First-principles data

According to r2SCAN, ordered K₁.₅Na₀.₅TeO₃ (P3̄) has an average electron effective mass of 1.19 mₑ.